First-principles data

Crystal	Space group	Case	Method	Remark	Result
AgAl3 (100) surface	P4/nmm, tetragonal	t_film = 10.1 Å	GGA-PBEsol	-	electronic DOS in a window of about ±0.2 eV centered on the Fermi energy 0.420 states/eV per atom
VWSn	I4/mmm	(110) surface, 8.9 Å film	WC	-	electronic DOS in a window of about ±0.2 eV centered on the Fermi energy 0.902 states/eV per atom; electron spin polarization in an energy window around E_F -5.28 %; maximum site-projected spin moment 0.945 μ_B
SrCuBi	R3m, rhombohedral	-	r2SCAN+SOC	-	electronic DOS in a window of about ±0.2 eV centered on the Fermi energy 0.141 states/eV per atom
W4Mo4Cr	Fmmm	(110) surface, 8.0 Å film	GGA-PBEsol	-	electronic DOS in a window of about ±0.2 eV centered on the Fermi energy 1.012 states/eV per atom
Ca2Pt2GaSn3 (010) surface	Cm, monoclinic	t_film = 4.4 Å	GGA-PBEsol	doubtful	electronic DOS in a window of about ±0.2 eV centered on the Fermi energy 0.342 states/eV per atom
Co3NiCu2	P-6m2, hexagonal	-	vdW-DF2	-	electronic DOS in a window of about ±0.2 eV centered on the Fermi energy 0.937 states/eV per atom; electron spin polarization in an energy window around E_F -58.31 %; maximum site-projected spin moment 1.587 μ_B
CaAuAs	P-6m2, hexagonal	-	GGA-PBEsol	-	electronic DOS in a window of about ±0.2 eV centered on the Fermi energy 0.294 states/eV per atom; mean Fermi speed 4.628 10⁵ m/s; shear modulus (VRH average) 27.75 GPa; polycrystalline Young's modulus (Hill) 73.30 GPa; stiffness matrix element C11 152.4 GPa; stiffness matrix element C12 95.53 GPa
Pd4Cu5	I4/mmm	(110) surface, 5.7 Å film	r²SCAN	doubtful	electronic DOS in a window of about ±0.2 eV centered on the Fermi energy 0.458 states/eV per atom
GdIr2Si2	I4/mmm	(100) surface, 6.1 Å film	GGA-PBEsol	not the ground state	electronic DOS in a window of about ±0.2 eV centered on the Fermi energy 0.628 states/eV per atom; electron spin polarization in an energy window around E_F -9.74 %; maximum site-projected spin moment 7.004 μ_B
YTaGe (100) surface	P4/nmm, tetragonal	t_film = 6.0 Å	r2SCAN+SOC	-	electronic DOS in a window of about ±0.2 eV centered on the Fermi energy 1.115 states/eV per atom
Hf2Ni4ZnIn	-	thin (10-10)-oriented layer, approximately 7 Å thick, with Pt on the outermost Ni sites	r²SCAN	-	electronic DOS in a window of about ±0.2 eV centered on the Fermi energy 0.691 states/eV per atom
LaPdAuAg (11-20) surface	R3m, rhombohedral	t_film = 11.5 Å	HSE	-	electronic DOS in a window of about ±0.2 eV centered on the Fermi energy 0.367 states/eV per atom